Simulation summary

With HSE06 trap levels in multiphonon rate equations with Poisson's equation, we obtain for three-coordinated fluorine in 4.6-nm-thick HfO2 on top of 1.6-nm-thick SiO2 with a dipole potential step of +0.2 V a log10 of the gate threshold voltage drift in mV of -0.0830.